Calculated properties

Compound & Theory & Remark & Result \\
\hline
lattice diffusion of Cl in Ir & rev-vdW-DF2 & the same calculation in r2SCAN missed its lab check & total activation energy for diffusion 3.19 eV \\
intergranular diffusion of niobium along the Σ3(111)[1-10] symmetrical tilt boundary of bcc molybdenum & DFT-r2SCAN & this method missed its lab check & [1-10] diffusion activation energy, migration plus any defect formation 2.32 eV; [11-2] diffusion activation energy, migration plus any defect formation 2.32 eV; activation energy in the easiest direction minus the bulk value -2.12 eV; segregation-corrected activation energy difference, Q_gb + E_seg − Q_bulk (easiest direction) -2.17 eV \\